First-principles data

Compound; Symmetry; Functional; Average volume per atom [Å³/atom]
tetragonal TiWRuCu; P4mm; r2SCAN; 14.3
orthorhombic HZO (HfZrO₄); Pban; SevenNet-l3i5 (machine-learned potential); 11.5
trigonal Ge₂InSbTe₅; P3m1; rev-vdW-DF2; 29.8
GaAlO3; Cm; r2SCAN; 10.0